Computed values

| Compound | Space group | System | measured | Method | Remark | Theoretical smallest direct gap [eV] |
|---|---|---|---|---|---|---|
| Ca2BeF6 | Immm | - | - | PBE0@PBE | - | 9.088 |
| SrCrO4 | I41/amd | on the lattice of CaCrO4 | - | LAK | - | 2.664 |
| Sn2SiS4 | P21/c | +1.5% uniaxial strain along [010] | unstrained Sn2SiS4 (monoclinic, P21/c): band gap 2.0 eV | HSE06@PBE | - | 2.627 |
| trigonal ordered Ti0.5Zr0.5S2 | P3m1 | +1.5% uniaxial strain along [11-20], other dimensions held | - | PBE+D3(BJ) | - | 0.353 |
| rhombohedral InNaO2 | R-3m | +1.6% biaxial strain in the (0001) plane | unstrained InNaO2 (R-3m): band gap 3.9 eV (powder) | HSE06@PBE | - | 3.222 |
| zinc blende CSi | - | +3% uniaxial strain along [110] | unstrained CSi (3C, F-43m): smallest direct gap 6.0 eV (298 K) | DFT (PBEsol) | - | 4.176 |
| rhombohedral Li2NbO6Ta | R-3 | -1.5% uniaxial strain along [11-20] | - | HSE06@PBE | - | 4.858 |
| monoclinic ordered Sn0.0625Si0.4375Ge0.5 | Pm | - | - | GFN1-xTB (tight binding) | doubtful: the gap is so narrow that the bands may be crossed or inverted | 0.192 |
| trigonal BiH6KMg | P3m1 | - | - | DFT (PBEsol) | - | 2.645 |
| trigonal ordered Cd0.5Hg0.5Se | P3m1 | - | - | HSE06 hybrid DFT | - | 0.581 |
| monoclinic GeO8Zr3 | P2/m | - | - | DFT-LDA | - | 1.948 |
| PbMgO2 | P4/nmm | - | - | HSEsol | - | 2.840 |